Calculated properties

Ru-Ir-Cu-Al compound RuIrCuAl (P4mm), (110) face, 10.1 Å film | GGA-PBEsol | work function Φ 4.93 eV
RuNi2Ga3 (P4/mmm), (101) surface, 8.4 Å film | BEEF-vdW | work function Φ 4.71 eV
RuRh2Pt (I4/mmm), (100) surface, 9.5 Å film | r2SCAN+SOC | work function Φ 5.18 eV
Ag-Zn-In compound Ag3ZnIn8, film with its surfaces parallel to the (111) planes, about 11 Å thick, with Ga for the outermost In | HSE (remark: doubtful) | work function Φ 4.08 eV
Ti-V-Sn compound Ti2VSn, film with its surfaces parallel to the (110) planes, about 12 Å thick (on the ordered crystal's own axes), with Ge for the outermost Sn | BEEF-vdW (remark: doubtful: the cells may be in different spin or electronic states, so their differences needn't come from the stated change) | work function Φ 4.31 eV
scandium nickel phosphide (ScNi2P2) (I4/mmm), (100) face, 3.7 Å film | GGA-PBEsol | work function Φ 4.29 eV
Zr-Pd-Al compound ZrPd4Al3 (R-3m), (10-10) face, 5.0 Å film | GGA-PBEsol | work function Φ 4.40 eV
Sr-Ag-In compound Sr2Ag2In, film with its surfaces parallel to the (101) planes, about 9 Å thick (on the ordered crystal's own axes), with Ca for the outermost Sr | r²SCAN | work function Φ 2.92 eV
Hf-Pd-Cu compound Hf4PdCu (P4/mmm), (110) face, 9.0 Å film | r2SCAN+D3(BJ)-ATM | work function Φ 3.84 eV
Zr3SiO (Cmcm), (100) surface, 7.0 Å film | r²SCAN | work function Φ 3.12 eV
La-Rh-Pd compound La2Rh2Pd (P4/mbm), (100) face, 3.7 Å film | HISS | work function Φ 2.69 eV
ordered Zr0.5Ti0.5Pd, film with its surfaces parallel to the (110) planes, about 13 Å thick (on the ordered crystal's own axes), with Ni for the outermost Pd | GGA-PBEsol | work function Φ 3.71 eV